DFT results

With r2SCAN+rVV10//rev-vdW-DF2, we obtain for Zn(C2H5)(acac)/Ru(0001) (acac: acetylacetonate) (remark: the same calculation in rev-vdW-DF2 missed its lab check) a ΔE_ads (negative for stable adsorption) of -3.25 eV and an E_form using solid Zn and CH4, H2O and H2 gases as references of 4.63 eV.

With r2SCAN+rVV10, we obtain for MgCp2 adsorbed on amorphous Si3N4 with 4.3 NH2 and 4.3 NH per nm² (coverage 0.86 per nm², intact) (remark: not checked against measurements; partly dissociated, with a bond stretched by over 18%; one small patch, and a learned potential made the glass; the surface is metastable, as it has a lower form) a binding energy to the surface (negative if bound) of -1.24 eV.

With RPBE-D3//r2SCAN+rVV10, we obtain for Al(NMe2)3 adsorbed on Si0.5Ge0.5(100)-(2×1), with one H on each dimer atom (coverage 0.82 per nm², intact) (remark: not checked against measurements; one random arrangement of the alloy; counts from the monomer, though the vapour can be largely dimers; at best metastable, as a reacted form is lower in r2SCAN+rVV10) a binding energy to the surface (negative if bound) of -0.60 eV.

Calculations on BF3 on the 2×1 Si(100) surface, each dimer half OH- and half H-terminated, with the OH ends all on one side of the row (coverage 0.85 per nm², intact) with r2SCAN+rVV10 (remark: not checked against measurements) yield a binding energy to the surface (negative if bound) of -0.95 eV.

With RPBE-D3//r2SCAN+rVV10, we obtain for tBuCOOH adsorbed on 4H-SiC(0001), with one OH on each top Si atom (coverage 1.02 per nm², intact) (remark: not checked against measurements; an idealized termination) a binding energy to the surface (negative if bound) of -0.58 eV.

Calculations on AlMe3 adsorbed on bare amorphous Al2O3 (coverage 0.90 per nm², intact) with HSE06-D3//r2SCAN+rVV10 (remark: not checked against measurements; one small patch, and a learned potential made the glass; counts from the monomer, though the vapour can be largely dimers; at best metastable, as a reacted form is lower in r2SCAN+rVV10) yield a binding energy to the surface (negative if bound) of -2.68 eV.

Calculations on TaCl5 on dehydrated amorphous SiO2 with strained, exposed Si and 1.4 free OH/nm² (coverage 0.69 per nm², intact) with rev-vdW-DF2//r2SCAN+rVV10 (remark: the same calculation in r2SCAN+rVV10 missed its lab check; one small patch, and a learned potential made the glass; the surface is metastable, as it has a lower form; at best metastable, as a reacted form is lower in r2SCAN+rVV10; a bond of the surface opens) yield a binding energy to the surface (negative if bound) of -0.87 eV.

Calculations on SiCl4* on Rh(111) with r2SCAN+rVV10//rev-vdW-DF2 (remark: the same calculation in rev-vdW-DF2 missed its lab check; the slab's lower magnetic state isn't used) yield a ΔE_ads (negative for stable adsorption) of -0.79 eV and a formation energy relative to HCl(g), SiH4(g) and H2(g) of -4.11 eV.

Calculations on BH3 adsorbed on Mo(110) with an Cl precoverage of 8.9 nm⁻² (1.12 nm² cell) with r2SCAN+rVV10//rev-vdW-DF2 (remark: the same calculation in rev-vdW-DF2 missed its lab check on clean surfaces; the layer rearranges into a higher form than its reference, and a lower one may exist) yield a ΔE_ads (negative for stable adsorption) of -1.46 eV and a coverage-induced change in adsorption energy from the clean surface (positive if weaker) of 1.72 eV.

Calculations on OH on the bare In0.5Ga0.5As(110) surface (coverage 0.69 per nm², intact) with rev-vdW-DF2//r2SCAN+rVV10 (remark: the same calculation in r2SCAN+rVV10 missed its lab check; the alloy is an ordered stand-in) yield a binding energy to the surface (negative if bound) of -2.66 eV.

With optB88-vdW//rev-vdW-DF2, we obtain for CH3CH2CH3 on Si-terminated CoSi2(111) (remark: the same calculation in rev-vdW-DF2 missed its lab check) a ΔE_ads (negative for stable adsorption) of -0.37 eV and a formation energy referenced to gas-phase CH4 and H2 of 0.97 eV.

With HSE06-D3//r2SCAN+rVV10, we obtain for SiMe2(NMe2)2 adsorbed on hydroxylated monoclinic ZrO2(-111), with 4.5 bridging OH per nm² (coverage 0.75 per nm², intact) (remark: not checked against measurements; a bond of the surface opens) a binding energy to the surface (negative if bound) of -1.57 eV.